Relaxed structures from a DFT study of the reaction N-H* + Zr(MeCp)2Me(OMe) → N-Zr(MeCp)2(OMe)* + CH4 (first ligand exchange) on β-Si3N4(0001) with 6.0 NH2 and 6.0 NH per nm²

They can include metastable forms, forms that only their symmetry keeps from distorting, and reference structures, such as a clean host or a free molecule. Many lattices were held, and may come from another functional. Learned potentials proposed many of the starting structures, and made any amorphous part.

A slab (13 C, 61 H, 69 N, 1 O, 45 Si and 1 Zr atoms), relaxed in r2SCAN+rVV10 with the first 60 atoms held:
190
Lattice="13.1581 0 0 -6.5791 11.3953 0 0 0 30" pbc="T T F"
H 10.907 0.976 6
H 6.859 1.361 6
H 1.971 1.461 6
H 4.328 4.775 6
H 0.28 5.159 6
H 8.55 5.26 6
H -2.251 8.573 6
H 6.859 8.958 6
H 1.971 9.058 6
H 4.546 1.866 6.36
H -0.657 2.727 6.36
H 9.269 3.005 6.359
H -2.033 5.664 6.36
H 5.922 6.525 6.36
H 2.689 6.803 6.359
H 4.546 9.463 6.36
H -0.657 10.323 6.36
H -3.89 10.602 6.359
N 8.772 0 7.197
Si 10.487 0.212 7.197
Si 7.731 1.379 7.197
Si 1.52 2.207 7.197
N -0.203 2.392 7.197
N 4.609 2.426 7.197
N 8.752 2.779 7.197
N 2.193 3.798 7.197
Si 3.908 4.011 7.197
Si 1.152 5.177 7.197
Si 8.099 6.006 7.197
N -1.97 6.225 7.197
N 6.376 6.191 7.197
N 2.173 6.577 7.197
N -4.386 7.597 7.197
Si -2.672 7.809 7.197
Si 7.731 8.975 7.197
Si 1.52 9.804 7.197
N -0.203 9.989 7.197
N 4.609 10.023 7.197
N -4.406 10.375 7.197
N 4.386 0 8.649
N 10.985 1.02 8.649
N 1.97 1.372 8.649
N 6.783 1.406 8.649
Si 5.059 1.591 8.649
Si -1.152 2.42 8.649
Si 9.251 3.586 8.649
N -2.193 3.799 8.649
N 4.406 4.818 8.649
N 0.203 5.205 8.649
N 8.549 5.171 8.649
Si -1.52 5.389 8.649
Si 5.427 6.218 8.649
Si 2.672 7.384 8.649
N 4.386 7.597 8.649
N -2.173 8.617 8.649
N 1.97 8.969 8.649
N 6.782 9.003 8.649
Si 5.059 9.188 8.649
Si -1.152 10.017 8.649
Si -3.908 11.183 8.649
N 8.775 0 10.132
Si 10.498 0.196 10.1
Si 7.739 1.392 10.1
Si 1.506 2.207 10.103
N -0.218 2.391 10.093
N 4.617 2.417 10.091
N 8.758 2.793 10.091
N 2.193 3.799 10.134
Si 3.915 4.002 10.102
Si 1.158 5.188 10.101
Si 8.084 6.008 10.104
N -1.966 6.209 10.091
N 6.358 6.196 10.096
N 2.18 6.589 10.092
N 8.769 7.598 10.14
Si -2.668 7.796 10.099
Si 7.733 8.99 10.127
Si 1.505 9.807 10.096
N -0.217 9.994 10.084
N 4.628 10.009 10.097
N -4.403 10.391 10.096
Si 5.075 1.589 11.548
Si -1.511 5.375 11.549
Si 2.667 7.402 11.548
N -2.156 8.594 11.548
N 1.941 8.971 11.55
Si -1.174 10.016 11.532
N 4.38 0.007 11.624
N 11 0.992 11.554
N 1.944 1.374 11.56
N 6.795 1.429 11.552
Si -1.164 2.405 11.553
Si 9.241 3.604 11.551
N 10.961 3.79 11.634
N 4.417 4.803 11.557
N 0.212 5.22 11.555
N 8.52 5.176 11.561
Si 5.413 6.218 11.556
N 4.383 7.607 11.643
N 6.812 9.037 11.612
Si 5.093 9.188 11.561
Si -3.915 11.198 11.557
N -0.16 2.429 12.936
N 4.554 2.444 12.932
N 8.768 2.712 12.926
N -2.053 6.218 12.925
N 6.417 6.263 12.935
N 2.186 6.512 12.926
N 4.535 10.036 12.94
N -0.16 10.088 12.897
N -4.361 10.319 12.949
Si 10.47 0.229 13.014
Si 7.724 1.366 13.014
Si 1.532 2.208 13.022
Si 3.9 4.02 13.014
Si 1.145 5.158 13.014
Si 8.108 6.018 13.026
Si -2.672 7.813 13.009
Si 1.516 9.819 12.996
Si 7.738 8.982 13.124
N 8.77 -0.001 13.185
N 2.195 3.796 13.186
N -4.374 7.6 13.221
H 4.033 9.381 13.539
H 4.131 1.809 13.611
H 9.532 2.657 13.602
H -0.498 3.115 13.613
H -2.486 5.586 13.6
H 2.948 6.457 13.603
H 6.062 6.896 13.65
H -3.598 10.314 13.624
H -0.487 10.786 13.567
H -1.094 8.983 14.22
N 10.905 1.154 14.402
N 6.72 1.307 14.418
N 2.08 1.37 14.434
H 8.299 4.151 14.406
N 4.356 4.914 14.421
N 0.14 5.106 14.419
N 8.585 5.123 14.423
H 1.697 7.968 14.435
N -2.06 8.698 14.353
N 1.999 8.934 14.393
H 6.012 9.673 14.36
H 11.884 1.37 14.534
H 6.042 2.049 14.538
H 5.333 5.15 14.544
H -0.553 5.836 14.52
H 1.75 0.422 14.569
N 6.815 9.079 14.588
H -2.162 8.231 15.241
H 10.46 0.855 15.259
H 7.206 1.1 15.281
H 2.012 1.913 15.286
H 3.952 4.571 15.283
H 0.631 4.933 15.286
H 8.24 5.575 15.265
H 1.846 9.41 15.273
H 4.027 9.618 15.352
H -3.273 6.67 15.776
H -3.49 9.651 15.777
H 3.751 6.819 15.898
C 4.403 9.563 16.356
O 6.646 6.712 16.597
H 11.973 0.151 16.66
H 6.483 4.669 16.711
Zr 6.795 8.691 16.686
C -3.923 9.369 16.725
C -3.18 6.85 16.846
C 3.505 7.195 16.894
H 2.423 7.369 16.926
H -2.11 6.909 17.088
C 5.11 10.579 17.051
C 4.244 8.452 17.209
C -3.885 8.081 17.313
C 6.582 5.55 17.363
H 9.59 5.963 17.353
H -4.775 11.301 17.453
H 3.732 6.412 17.621
C -4.601 10.244 17.615
H 7.486 5.414 17.975
H 5.721 5.56 18.047
C 5.378 10.098 18.343
C 4.89 8.772 18.431
C -4.561 8.168 18.556
C -4.962 9.499 18.759
H 5.867 10.652 19.127
H 8.452 7.346 19.245
H 4.955 8.123 19.296
H -5.461 9.869 19.64
